{"formula": "L21 Co2TiSn", "xc": "DFT (r2SCAN)", "calculated band gap [eV]": 0.00}